ZnLu₂Se₄ (space group #186), neutral selenium vacancy
functional: r²SCAN+rVV10
ΔM_tot per vacancy: 0.00 Bohr magnetons

NbSbO₅ (space group #9), neutral oxygen vacancy
functional: DFT-HSE06
ΔM_tot per vacancy: 0.00 Bohr magnetons